Simulation summary

Q: What does ωB97M-V/C-PCM//B3LYP-D4 give for HF-induced cleavage of the Si-C bond of SiF3-C2H5 in water (cluster model of an as-deposited or plasma-treated low-k film) (3 further explicit waters, etchant at 1 mol/L, associative path) (remark: this method missed its lab check; the change with temperature is unreliable)?
A: The log10 of the Eyring rate constant per bond (s⁻¹) at 80 °C and 1 M etchant is -10.0.

Task: estimate the LAK ΔSCF on r2SCAN geometries result for a metal with a share of the trapped electrons at an O vacancy (charge 0) in amorphous In-Ga-Zn-O (In:Ga:Zn = 1:1:4) (remark: not checked against measurements; a learned potential made the glass).
Answer: avg. ΔBE(Zn 2p) (22 Zn sites, vs. mean Zn BE of the defect-free film) 0.13 eV, lowest shift in Zn 2p core-electron binding energy (ΔCEBE) among 22 zinc sites, measured from the zinc mean in the defect-free film -0.23 eV, highest Zn 2p core-level shift among 22 Zn sites, relative to the mean Zn 2p binding energy of the defect-free film 0.80 eV and 1σ spread of the Zn 2p core-level binding-energy shift over 22 sites where that atom is Zn 0.28 eV

Q: What does PBE0-D3(BJ)//ωB97X-D3(BJ) give for the gas-phase ligand metathesis of allyldicarbonyl(cyclopentadienyl)molybdenum with AlH(CH3)2 giving dicarbonyl(cyclopentadienyl)hydridomolybdenum and Al(CH2CHCH2)(CH3)2 (remark: not checked against measurements)?
A: The singlet TS enthalpy at 298 K with respect to the isolated reactants (step 1 of 2) is 62.5 kJ mol⁻¹.

Task: estimate the CCSD(T)//ωB97X-D3(BJ) result for gaseous TiF4(NCMe) (name: (acetonitrile)tetrafluorotitanium) (remark: not checked against measurements).
Answer: vertical ionization energy 13.68 eV, AIE (cation rearranges) 11.21 eV and vertical electron affinity EA_v 0.02 eV